rSCAN run on HfSiC₂ (space group P3m1) finished: calculated bandgap = 1.37 eV
DFT-PBEsol run on SnMg₂SiO₆ (space group Cc) finished: V/N = 11.5 Å^3/atom
DFT-PBEsol run on HfTi₂O₆ (hafnium titanium oxide) (space group C2) (remark: without LO-TO splitting) finished: highest phonon wavenumber at q = 0 (without LO–TO splitting) = 973 cm-1
DFT-PBEsol run on BaPbZr₂O₆ (barium lead zirconium oxide) (space group Pmm2), +0.5% uniaxial strain along [001] finished: V/N = 14.5 Å^3/atom
DFT-PBEsol run on MgZnSe2 (space group R3m) (remark: without LO-TO splitting) finished: highest phonon wavenumber at q = 0 (without LO–TO splitting) = 293 cm-1
SevenNet-l3i5 (machine-learned potential) run on MgZn₄O₅ (magnesium zinc oxide) (space group Cm), -1% biaxial strain in the (100) plane finished: energy relative to the unstrained structure = 1.400 meV per atom, average in-plane stress (σ_xx + σ_yy)/2 (tensile > 0) = -1.813 GPa
RPBE run on Ba₂LaNbO₆ (barium lanthanum niobium oxide) (space group C2/m), +2% biaxial strain in the (001) plane finished: CBM effective mass = 0.78 m0
DFT (r2SCAN) run on LiGaMo₂O₈ (lithium gallium molybdenum oxide) (space group P-1), -3.6% biaxial strain in the (010) plane, other dimensions held finished: ⟨d_NN⟩ = 1.788 Å, minimum first-shell coordination distance d_min of Li = 1.905 Å, d_max from Li to its first coordination shell = 2.136 Å
DFT (LDA) run on Ni2TaSi (space group P4mm) finished: density of electronic states g(E) within roughly 0.2 eV on either side of the Fermi level = 0.744 states/eV per atom, average v_F = 3.536 10⁵ m/s
DFT-PBE run on WMoO₆ (tungsten molybdenum oxide) (space group P2₁), -1% biaxial strain in the (001) plane (remark: doubtful) finished: CBM effective mass = 0.76 m0
PBE+D3(BJ) run on BiSb₅Te₉ (space group Cm), +2.4% biaxial strain in the (001) plane finished: calculated bandgap = 0.00 eV
DFT-PBEsol run on GeZr₃O₈ (space group R-3m) finished: mass density = 6.300 g/cm^3, ⟨d_NN⟩ = 2.119 Å, unit-cell parameter a = 3.546 Å, lattice constant c = 34.44 Å, Ge-site bond length averaged over the 8 nearest neighbours = 2.095 Å